RPBE ΔSCF on r2SCAN+rVV10 geometries run on adsorbate-free Al(111), surface Al atom (bonded to 8 Al, and to O of the adsorbate; 0.1 Å above the adsorbate-free surface's top heavy atom; one of 2 alike) beside the adsorbed product of the step H2O → OH* + H* (H2O dissociates at a bond to H), θ = 0.91 nm⁻² (remark: its lab check passed, but had no case like this; the product may have lower forms) finished: EB(Al 2p3/2) (EF = 0, calibrated to one experimental line) = 73.20 eV, XPS chemical shift of Al 2p3/2 from the substrate component = 0.55 eV
PBEsol ΔSCF on r2SCAN+rVV10 geometries run on clean (100) surface of MgO, Al atom (bonded to 3 C, and to O of the surface) of intact adsorbed AlEt3, θ = 0.71 nm⁻² (remark: its lab check passed, but had no case like this; its calibration, in a metal, may not carry over) finished: Al 2p3/2 binding energy (referenced to the vacuum level of the adsorbate-free surface, calibrated to one measured line) = 76.54 eV